- hafnium zirconium oxide (HfZrO$_{4}$) [P2$_{1}$], interstitial N ($\mathrm{N_{i}}$), ordered alloy: DD-RSH-CAM (remark: a lower state may be missing; this method missed its lab check on levels) Franck-Condon shift d$_{FC}$ for capture of a hole by a center of charge -1 1.81 eV, luminescence band maximum for radiative capture of a hole by the defect with charge -1 1.64 eV
- intermetallic TaAl$_{3}$ [I4/mmm], D022, uniaxial [100] tension under a fixed hydrostatic pressure of 4 GPa, all other stress components relaxed, stress and strain taken as increments from the hydrostatic state: r²SCAN (remark: past the first instability in r2SCAN) interatomic distance of the most elongated Ta-Al neighbor pair at 13.8% strain in tension 3.025 Å, interatomic distance of the most elongated Ta-Al neighbor pair at 14.6% strain in tension 3.039 Å, interatomic distance of the most elongated Ta-Al neighbor pair at 15% strain in tension 3.047 Å, interatomic distance of the most elongated Ta-Al neighbor pair at 15.6% strain in tension 3.060 Å, interatomic distance of the most elongated Ta-Al neighbor pair at 16.2% strain in tension 3.080 Å, interatomic distance of the most elongated Ta-Al neighbor pair at 17.5% strain in tension 3.149 Å
- gaseous Sn(nBu)Cl2, name: butyldichlorotin: binary-encounter-Bethe (BEB) theory on G0W0 levels//ωB97X-D3(BJ) (remark: not checked against measurements) electron-impact TICS at 10 eV 0.158 Å², electron-impact TICS at 12 eV 0.720 Å², electron-impact TICS at 15 eV 3.69 Å², electron-impact TICS at 20 eV 9.22 Å², electron-impact TICS at 30 eV 16.7 Å², electron-impact TICS at 50 eV 22.1 Å²
- Si(100)-(2×1), with one Cl on each dimer atom, etch step (*O)(*Si)(*SiCl)SiCl + HCl(g) → (*O)(*Si)SiCl2 + *SiHCl (HCl breaking the Si-Si dimer bond; O inserted in one of its back bonds), 1.18 nm² cell: r²SCAN+rVV10 dipole moment change Δμ$_{z}$ per cell (z pointing out of the surface, after minus before the step, any volatile product removed) 0.02 e Å